1. BaSr2ZnF8 [P2/m], neutral F vacancy (V_F) (3-fold site), 36-atom cell: r2SCAN meta-GGA total magnetization of the cell 1 Bohr magnetons, largest on-site spin moment 0.162 Bohr magnetons
2. Ba2Ta2O7 [Cmcm], K incorporated on the Ba sublattice (K_Ba) (12-fold site), 1 in 8: DFT (PBEsol) (remark: doubtful: the moment doesn't fit the electron count, so bands are partly filled on this k-mesh) total magnetization of the cell 0.563 Bohr magnetons, largest on-site spin moment 0.037 Bohr magnetons
3. Cd4HgS3Te2 [Cm], neutral Cd vacancy (V_Cd) (next to 3 S and 1 Te), 30-atom cell: r2SCAN meta-GGA (remark: doubtful: the moment doesn't fit the electron count, so bands are partly filled on this k-mesh) total magnetization of the cell 0.835 Bohr magnetons, largest on-site spin moment 0.109 Bohr magnetons
4. powellite (CaMoO4), Cu incorporated on the Ca sublattice (Cu_Ca), 1 in 4: SCAN+rVV10 total magnetization of the cell 1 Bohr magnetons, largest on-site spin moment 0.712 Bohr magnetons
5. In8P3As5 [R3m], neutral As vacancy (site 5 of 5), 48-atom cell: HSE06 hybrid DFT (remark: doubtful) total magnetization of the cell 1 Bohr magnetons
6. In4GaAl2As7 [Cm], neutral As vacancy (V_As) (site 4 of 7), 42-atom cell: vdW-DF2 (remark: doubtful) total magnetization of the cell 0.091 Bohr magnetons, largest on-site spin moment 0.010 Bohr magnetons
7. Ag3MnP2O8 [P-1], neutral O vacancy (V_O) (site 4 of 4), 42-atom cell: r2SCAN meta-GGA total magnetization of the cell 12 Bohr magnetons, largest on-site spin moment 3.564 Bohr magnetons
8. Rb2LiTiCl6 [P-3m1], neutral Ti self-interstitial (Ti_i), 30-atom cell: r2SCAN meta-GGA total magnetization of the cell 5 Bohr magnetons, largest on-site spin moment 1.308 Bohr magnetons
9. rock-salt ZnO [Fm-3m], V substituting for Zn, 6.25% V: DFT (PBEsol) (remark: doubtful: the moment doesn't fit the electron count, so bands are partly filled on this k-mesh) total magnetization of the cell 2.624 Bohr magnetons, largest on-site spin moment 2.067 Bohr magnetons
10. CaZn2O3 [P3m1], Fe substituting for Zn (site 2 of 2), 1 in 8: r2SCAN+rVV10 (remark: doubtful: the moment doesn't fit the electron count, so bands are partly filled on this k-mesh) total magnetization of the cell 4.375 Bohr magnetons, largest on-site spin moment 3.750 Bohr magnetons
11. FrYPo2 [P63/mmc], neutral Po vacancy (V_Po), 32-atom cell: mBEEF (remark: doubtful) total magnetization of the cell 0.296 Bohr magnetons, largest on-site spin moment 0.032 Bohr magnetons
12. NaAgMnTe2 [P3m1], Bi incorporated on the Te sublattice (Bi_Te) (next to 1 Ag and 3 Mn), 1 in 12: DFT-LDA (remark: not the ground state) total magnetization of the cell 29 Bohr magnetons, largest on-site spin moment 4.085 Bohr magnetons